MgZn2O3 (Cmc21); DFT-r2SCAN; average volume per atom: 11.8 Å³/atom
BaZrN2 (P4/nmm); DFT-r2SCAN; average volume per atom: 18.3 Å³/atom
TiGe$_{2}$O$_{6}$ (Pbcn, No. 60); r2SCAN+U; average volume per atom: 9.5 Å³/atom
SrFe$_{4}$Sb$_{12}$ (Im$\bar{3}$, No. 204); DFT-r2SCAN; average volume per atom: 23.1 Å³/atom
SnMoN2 (P63/mmc); r2SCAN+rVV10; average volume per atom: 12.7 Å³/atom
YZn$_{3}$GaBi$_{4}$ (P3m1, No. 156); r2SCAN+rVV10; average volume per atom: 28.6 Å³/atom
AlB (C2/m, No. 12); DFT-r2SCAN; average volume per atom: 11.0 Å³/atom
Y$_{8}$MnFe$_{4}$Sc$_{3}$O$_{24}$ (Cc, No. 9); DFT-HSE06; average volume per atom: 11.6 Å³/atom
LiInSe$_{2}$ (R$\bar{3}$m, No. 166); r2SCAN+rVV10; average volume per atom: 21.3 Å³/atom
(H3O)Fe2O(AsF5)(AsF6)3F2 (C2/m); HSE06+D3; average volume per atom: 14.3 Å³/atom
V$_{2}$NiH$_{6}$ (I4/mmm, No. 139); DFT-r2SCAN; average volume per atom: 6.3 Å³/atom
YNiRuIrPdZn (Cm, No. 8); DFT-r2SCAN; average volume per atom: 15.3 Å³/atom
CaGa$_{2}$WTe$_{6}$ (P$\bar{3}$1m, No. 162); DFT-r2SCAN; average volume per atom: 31.7 Å³/atom
MnZr$_{2}$S$_{4}$ (Fd$\bar{3}$m, No. 227); DFT-r2SCAN; average volume per atom: 21.1 Å³/atom
LiBa$_{2}$Sr$_{2}$AlMo$_{2}$O$_{12}$ (I4$_{1}$/amd, No. 141); DFT-r2SCAN; average volume per atom: 12.4 Å³/atom
LiMg$_{2}$Ti$_{4}$VN$_{8}$ (P$\bar{4}$m2, No. 115); DFT-PBEsol; average volume per atom: 9.2 Å³/atom
SbAsSe4 (P21/c); r2SCAN+rVV10; average volume per atom: 26.9 Å³/atom
Zr$_{3}$MoN$_{5}$ (P$\bar{1}$, No. 2); r2SCAN+rVV10; average volume per atom: 11.6 Å³/atom
TaVO$_{3}$F$_{4}$ (Pm, No. 6); DFT-r2SCAN; average volume per atom: 14.3 Å³/atom
Rb$_{2}$HgP (R$\bar{3}$m, No. 166); r2SCAN+rVV10; average volume per atom: 37.0 Å³/atom
Cr$_{6}$Pt (R$\bar{3}$, No. 148); DFT-r2SCAN; average volume per atom: 13.8 Å³/atom
Sc$_{2}$SnS$_{4}$ (P2/m, No. 10); r2SCAN+rVV10; average volume per atom: 22.7 Å³/atom
Ga$_{2}$SiO$_{5}$ (P$\bar{1}$, No. 2); r2SCAN+rVV10; average volume per atom: 9.9 Å³/atom
PbPd$_{2}$TiO$_{5}$ (Pmma, No. 51); DFT-r2SCAN; average volume per atom: 12.8 Å³/atom